Computed values

Task: estimate the HSE result for vanadium in an interstitial position in diamond cubic Si [Fd-3m] (charge +2, spin 3/2, about Td symmetry, nucleus: Si with 4 Si at 2.35 to 2.36 Å, 4.53 Å from the atom with the most spin, mean of 12 alike) (remark: the isotropic part lacks core polarization).
Answer: smallest-magnitude principal value of the ²⁹Si hyperfine tensor 0.31 MHz, median-magnitude eigenvalue of A(²⁹Si) 0.43 MHz and silicon-29 hyperfine interaction along the principal axis of strongest coupling 0.81 MHz